DFT results

amorphous InGaZnO<sub>4</sub> quenched at 3 K/ps, O atom (bonded to 2 In and 1 Ga; 2.63 Å from the defect) at interstitial H (charge -1; as H on metal; nearest metals Zn at 1.6 Å, In at 1.8 Å, In at 3.4 Å, In at 3.4 Å and Zn at 3.4 Å) by DFT-r2SCAN (remark: not checked against measurements; a learned potential made the glass; usually not the lowest form at this charge; includes a lasting rearrangement of the glass; without the cell's charged background, about 0.2 eV higher per unit of positive charge; with the core hole its sign may differ) → ΔE<sub>B</sub>(O 1s, initial state) with respect to the pristine-film O average -0.68 eV, initial-state O 1s core-level shift (CLS) from the same atom's binding energy in the pristine structure -0.03 eV
Ti5Si3 (space group P63/mcm), Mo migration by the interstitial mechanism by PBEsol on r2SCAN geometries (remark: not checked against measurements; a lower, disordered structure isn't counted; a lower path may be missing) → diffusion barrier along [001] 0.49 eV, solution energy at the highest saddle point, relative to bulk Mo 3.05 eV, interstitial migration energy E<sub>m</sub> along a path that never takes a substitutional site 0.34 eV
formation of [Cu(C<sub>6</sub>H<sub>15</sub>NO<sub>3</sub>)(H<sub>2</sub>O)]⁺ from [Cu(H<sub>2</sub>O)<sub>4</sub>]⁺ and C<sub>6</sub>H<sub>15</sub>NO<sub>3</sub> in water with loss of 3 H<sub>2</sub>O, ligand, in any protonation state: triethanolamine by ωB97M-V/C-PCM//B3LYP-D4 with no outer waters (remark: the same calculation in ωB97M-V/SMD missed its lab check) → common logarithm of the equilibrium binding constant at 25 °C 7.4
Ga<sub>2</sub>O<sub>3</sub> with an amorphous structure, Ga atom (bonded to 4 O at 1.81 to 1.85 Å), defect-free, melt-quenched sample 2 by HSE06 on r2SCAN geometries (remark: such values missed their lab check; a learned potential made the glass) → gallium-71 quadrupolar coupling C_Q 18.4 MHz
GeSi<sub>3</sub> (space group P-4m2, tetragonal), interstitial As atom (As<sub>i</sub>), atomically ordered alloy, each species in equilibrium with its pure elemental phase by rev-vdW-DF2 with HSE06 band edges (remark: a lower state may be missing; not checked against measurements) → formation energy (E<sub>F</sub> = E<sub>g</sub>/2) 3.54 eV, ground-state defect charge for E<sub>F</sub> − E<sub>V</sub> = E<sub>g</sub>/2 1 e
gaseous InH3(py), py: pyridine by PBE0-D3(BJ) → central-atom-to-ligand In-H distance 1.737 Å, central-atom-to-ligand In-N distance 2.360 Å, IAO net atomic charge on the central indium atom 0.40 e, Bader charge of the central In atom 1.14 e
silanol-terminated SiO<sub>2</sub>(101) in the α-cristobalite structure, α<sub>OH</sub> = 4.9 OH/nm² (single silanols only), reaction O-SiMe2(NMe2)* + O3 → O-SiMe2(NMeCH2-OOOH)* (oxidant's insertion; following O-H* + SiMe2(NMe2)2 → O-SiMe2(NMe2)* + HNMe2; the grafted Si is bonded to one O of the surface), 1.63 nm² simulation cell by r2SCAN+rVV10 (remark: the surface has already gained unpaired spins) → change in activation energy on including ZPE, with the adsorbed state as the initial state -0.08 eV, zero-point vibrational energy (ZPVE) correction to the adsorption energy of the reactant before it reacts 0.00 eV
aluminum nitride, C incorporated on the Al sublattice (C<sub>Al</sub>), spin-1/2 center with charge 0, near-Cs symmetry by DFT-HSE06 → integrated spin density summed over all Al sites 0.17 electrons, integrated spin density summed over all C sites 0.64 electrons, integrated spin density summed over all N sites 0.19 electrons
In<sub>3</sub>AlAs<sub>4</sub> (space group P-43m, cubic), Hf incorporated on the Al sublattice (Hf<sub>Al</sub>), alloy with ordered site occupancies by r2SCAN+rVV10 with HSE06 band edges (remark: this method missed its lab check) → highest stable defect charge state 1 e, minimum stable charge state 0.00 e
NiSi(010) without adsorbates, in the Pnma convention that takes b as the shortest axis, MoOCl4 adsorbed, 1.13 nm² periodic slab model by transition-state theory on r2SCAN+rVV10 (remark: not checked against measurements; the slab has a lower form) → activation energy for molecular desorption from the Arrhenius equation at 250 °C 4.54 eV, log10 of the pre-exponential factor for molecular desorption in s⁻¹ at 250 °C 17.8, decadic logarithm of the molecular desorption rate constant in s⁻¹ at 150 °C -36.2, decadic logarithm of the molecular desorption rate constant in s⁻¹ at 250 °C -25.9, decadic logarithm of the molecular desorption rate constant in s⁻¹ at 350 °C -18.9, decadic logarithm of the molecular desorption rate constant in s⁻¹ at 450 °C -13.9
ring cleavage of surface-bound cyclo[C(CHC)CCHCHCH] to give the open-chain species CCHCHCHCCHC* on Rh(211) by RPBE//rev-vdW-DF2 → activation barrier relative to the adsorbed reactant 0.99 eV
Hf<sub>0.5</sub>Zr<sub>0.5</sub>O<sub>2</sub> + 3.12 at.% Ge (cation basis), orthorhombic Pbca, antipolar, stress-free, Zr<sub>16</sub>Hf<sub>15</sub>GeO<sub>64</sub> SQS supercell, one configuration by r2SCAN+rVV10 → effective coordination number of germanium 5.8, average bond length of Ge 1.955 Å, effective coordination number of hafnium 6.8, average bond length of Hf 2.134 Å, effective coordination number of zirconium 6.8, average bond length of Zr 2.146 Å
CNH adsorbate on the Co/Si-terminated CoSi<sub>2</sub>(110) facet by r2SCAN+rVV10//rev-vdW-DF2 (remark: the same calculation in rev-vdW-DF2 missed its lab check) → E<sub>f</sub> [CH<sub>4</sub>(g)/NH<sub>3</sub>(g)/H<sub>2</sub>(g) reference] 2.26 eV
reaction InH(NH<sub>3</sub>)(g) + e⁻ → InH⁻(g) + NH<sub>3</sub>(g) by CCSD(T)//ωB97X-D3(BJ) (remark: not checked against measurements) → minimum energy thermochemically required for the reaction at 0 K 0.05 eV
perovskite CaTiO3 with 1 Ge for Ti in 8 formula units, stress-free, space group P-1, pseudocubic axes a ≤ b ≤ c, single domain at 0 K and fixed strain by r2SCAN+rVV10 with PBEsol's Born charges and ε∞ (remark: this method missed its lab check; r2SCAN+rVV10 overestimates undoped CaTiO3's permittivity) → effective dielectric constant along the c axis over a ±1 MV/cm field range 134, polarization change ΔP along c under an applied field of 1 MV/cm 11.78 μC cm⁻², energy stored per unit volume in a 1 MV/cm field parallel to c 4.81 J/cm³
the reaction SiFI3* → SiFI2* + I* on Ni-terminated δ-Ni2Si(100) (axes b < a < c) by rev-vdW-DF2 (remark: not checked against measurements) → ΔE<sub>rxn</sub> (species adsorbed separately) -2.12 eV
isolated neutral As–Ag atom pair, state: lowest found, energy reference: free atoms by scalar-relativistic MP2 (remark: not checked against measurements) → interaction energy at a separation of 1.4 Å 25.38 eV, interaction energy at a separation of 1.5 Å 15.39 eV, interaction energy at a separation of 1.6 Å 9.005 eV, interaction energy at a separation of 1.8 Å 2.289 eV, interaction energy at a separation of 2 Å -0.377 eV, interaction energy at a separation of 2.2 Å -1.298 eV
In-Zn-O in the amorphous phase (In:Zn at. ratio 1:3), Zn atom (bonded to 4 O; 2.69 Å from the defect) (the lower in coupling of 2 such) at an O vacancy holding one H (charge +1; as H on metal; the missing O was bonded to 2 In and 1 Zn; nearest metals Zn at 1.8 Å, In at 2.1 Å, Zn at 2.7 Å, In at 2.7 Å and Zn at 2.9 Å) by DFT-r2SCAN (remark: such values missed their lab check; a learned potential made the glass; includes a lasting rearrangement of the glass) → ⁶⁷Zn NMR quadrupolar coupling parameter C_Q -23.9 MHz, asymmetry parameter of the nuclear quadrupole interaction 0.82
cubic zinc-blende Ga<sub>0.75</sub>Sc<sub>0.25</sub>N with 8.33% of the cations substituted by In, stress-free, Ga<sub>32</sub>Sc<sub>12</sub>In<sub>4</sub>N<sub>48</sub> SQS supercell, one configuration by r2SCAN+rVV10 (remark: not checked against measurements) → lattice parameter a 4.623 Å
gas-phase reaction NbEt5 → NbEt4 + Et by a collision-limit estimate on ωB97M(2)//PBE0-D3(BJ) (remark: not checked against measurements) → log10 of the upper limit to the high-pressure-limit rate constant (s⁻¹) at 200 °C 0.7, log10 of the upper limit to the high-pressure-limit rate constant (s⁻¹) at 300 °C 4.3, log10 of the upper limit to the high-pressure-limit rate constant (s⁻¹) at 400 °C 6.8
bare (0001) face of ruthenium, methoxo(methyl)bis(methylcyclopentadienyl)hafnium adsorbed, 1.01 nm² periodic slab model by r2SCAN+rVV10 (remark: crowded by its periodic images; the adsorbed molecule has a nearly broken bond) → molecular E<sub>ads</sub>, negative for exothermic adsorption -2.46 eV
hydroxyl-terminated bixbyite In<sub>2</sub>O<sub>3</sub>(111) with 3.4 bridging OH groups per square nanometer, surface In atom (bonded to 5 O; 1.5 Å below the adsorbate-free surface's top heavy atom) beside the adsorbed product of the step O-H* + HfCl4 → O-HfCl3* + HCl, surface coverage 0.56 nm⁻² by r2SCAN ΔSCF on r2SCAN+rVV10 geometries (remark: its lab check passed, but had no case like this; the product may have lower forms) → ΔBE(In 3d5/2) vs. the substrate peak 0.50 eV, initial-state contribution to the In 3d5/2 core-level shift relative to the substrate peak 0.45 eV, In 3d5/2 core-level shift from the substrate line (final-state part only) 0.05 eV
electron-impact polar dissociation of Nb(OH) gas to OH⁻ + Nb⁺ by PBE0-D3(BJ)//ωB97X-D3(BJ) (remark: not checked against measurements; an atom's spin-orbit lowering may be too small) → minimum energy thermochemically required for the reaction at 0 K 9.88 eV
nickel monoaluminide (space group Pm-3m, cubic), random distribution of interstitial nitrogen, c = 2.8/100 per lattice site, no phonons, direction-averaged by PBEsol + Kubo-Greenwood (remark: not checked against measurements) → ρ<sub>0</sub> 39.4 μΩ cm, residual electrical resistivity normalized by defect concentration 14 μΩ cm per % of sites
extra tin atom in amorphous SiOₓ where x = 1.5, charge state q = +2, electron chemical potential at midgap, average over the cells' most stable sites by PBEsol on r2SCAN geometries (remark: not checked against measurements; the glass is a bond-switching model) → solution energy relative to bulk Sn 4.01 eV, formation energy with μ_Sn set to the energy of an isolated Sn atom 0.44 eV
rhombohedral molybdenum disulfide, interstitial Fe atom (Fe<sub>i</sub>) by r2SCAN+rVV10 (remark: a lower state may be missing) → number of unpaired spins in charge state +2 4, number of unpaired spins in charge state +1 3, number of unpaired spins in charge state 0 2, number of unpaired spins in charge state -1 1, number of unpaired spins in charge state -2 0.0, μ_Fe in the PAW sphere at defect charge state q = +2 3.28 μ_B
AlH(CH3)2 adsorbed on Al-terminated RuAl(100) precovered with 16.7 O per nm², 1.07 nm² cell by optB88-vdW//rev-vdW-DF2 (remark: the same calculation in rev-vdW-DF2 missed its lab check on clean surfaces; the surface itself rearranges; an adsorbed state may be short-lived; it may split as it lands; the layer has a lower arrangement that the search missed) → adsorption energy E<sub>ads</sub> (negative = bound) -2.19 eV, adsorption energy penalty vs. the clean surface (positive = weaker binding) -0.22 eV
layered hexagonal (held flat) GaN with Mg on 12.5% of the cation sites and compensating vacancies on 4.17% of the N sites, stress-free, one quasi-random Ga42Mg6N46 cell by HSE06 on r2SCAN+rVV10 geometries (remark: not checked against measurements) → valence band top measured from that of the wurtzite phase, using anion alignment 0.44 eV, lowest unoccupied level relative to that of the wurtzite phase, aligned at the anions -0.07 eV
bilayer of α-In2Se3 (fourfold side up) on α-In2Se3 (fourfold side down) in AbBcA CaBbC stacking, site order: bottom to top, uppercase = anion by HSE06-D3(BJ) on r2SCAN+rVV10 geometries (remark: not checked against measurements; sensitive to the layer spacing, which this method didn't relax) → energy relative to AbBcA BcAaB stacking 16.91 meV per unit cell
CsCl-type LaAg (space group Pm-3m, cubic), r2SCAN-relaxed structure by DFT-PBEsol (remark: the lattice has imaginary phonons at 295 K in one or more functionals) → ρ₀λ figure of merit in the constant-mean-free-path approximation 11.0 ×10⁻¹⁶ Ω m²
[LaF(OH)(H<sub>2</sub>O)<sub>6</sub>]⁺ dissolved in water, distorted dodecahedral, singlet by B3LYP-D4/C-PCM with no outer waters → bond distance d(O–H) for the H with the most positive atomic charge 0.970 Å, zero-point energy correction 402.9 kJ/mol, ligancy of La 8
HfZrO4 (space group Pc), Fe on Hf's site, polar orthorhombic phase, Hf and Zr in alternate (001) planes, charge +2, spin 2, about C1 symmetry, nucleus: Fe with 6 O at 1.79 to 1.94 Å, part of the defect and with the most spin by DFT-HSE06 (remark: a lower, rearranged state exists; the ground state is unsure) → net unpaired spin inside the atomic Voronoi polyhedron 2.781 electrons, s contribution to the site's PAW-sphere spin magnetisation 0.013 electrons, p-projected spin magnetization within the atom's PAW sphere 0.024 electrons, atomic d spin population ρ<sub>d</sub> (PAW sphere) 2.718 electrons